DFT results

We ran PBEsol ΔSCF on r²SCAN+rVV10 geometries on a C atom (in C10H29N4Ta; bonded to 3 H and N; one of 6 alike) of reacted Ta(NtBu)(NMe2)3 (turned into C10H29N4Ta (with H2 from the slab, on O)) on α-cristobalite SiO2(101) with 4.9 single silanols per nm² (coverage 0.61 per nm²) (remark: not checked against measurements; other products may be lower) and found that its core-level C 1s binding-energy shift (relative to C bonded to 3 H and N in gaseous Ta(NtBu)(NMe2)3, a mean over 6 such atoms) is 0.61 eV.
We ran HSE06 ΔSCF on r²SCAN+rVV10 geometries on a C atom (bonded to H, N and C; one of 2 alike) of intact adsorbed pyridine on aminated monoclinic HfO2(001), with 3.8 bridging NH2 and 3.8 bridging OH per nm² (coverage 0.95 per nm²) (remark: not checked against measurements; the surface is metastable, as it has a lower form; less sure, as electrons probably drifted into a level that the hole pulls down) and found that its C 1s chemical shift relative to C bonded to H, N and another C in gas-phase pyridine is -0.68 eV.